Within transition-state theory on r2SCAN+rVV10, the reaction O-[C3H9Si]* + Hf(OtBu)4 → O-Hf(OtBu)3* + [C3H9Si]OtBu (Hf(OtBu)4 = tetrakis(tert-butoxo)hafnium) at a full inhibitor layer of (dimethylamino)trimethylsilane (bound by SiMe3(NMe2) + H* → SiC3H9* + C2H7N; 2.5 per nm²) on amorphous HfO$_2$ film surface with an areal OH density of 6.7/nm² (1.19 nm² slab cell, gas phase at 10 Pa) (remark: not checked against measurements; crowded by its periodic images; one patch of a glass that a learned potential made; with estimated vibrations) is found to have a log10 of the net rate per site in s⁻¹ at 150 °C, ignoring competing reactions of -19.9, a log10 of the net rate per site in s⁻¹ at 250 °C, ignoring competing reactions of -17.4 and a log10 of the net rate per site in s⁻¹ at 350 °C, ignoring competing reactions of -15.6.
Within transition-state theory on HSE06-D3(BJ)//r2SCAN+rVV10, H2 adsorbed on methylated amorphous SiO2 (a model of SiOCH), with 2.8 Si-CH3 and 1.4 OH per nm², carrying the product of O-H* + MoCp2H2 → O-MoH2(C5H5)* + CpH (1.45 nm² cell, gas at 10 Pa) (remark: not checked against measurements; one patch of a glass that a learned potential made; the slab may have a lower form) is found to have a lg θ$_{eq}$ for molecular adsorption at 250 °C, with no reactions considered of -8.8.
The reaction [C4H9S]* + InMe3 → Me* + [C4H9S]InMe2 (InMe3 = trimethylindium) at a full inhibitor layer of butanethiol (bound by BuSH → C4H9S* + ½ H2; 5.6 per nm²) on TiN (100), bare (A = 1.78 nm² per cell) was studied in rev-vdW-DF2//r2SCAN+rVV10 (remark: not checked against measurements; from a constrained structure, not a true saddle; its electronic state is in doubt; the constraint may raise the top; the reference layer relaxed to a lower form), where its E$_{TS}$ − E$_{IS}$, with the adsorbed state as initial state (IS) equals 2.22 eV.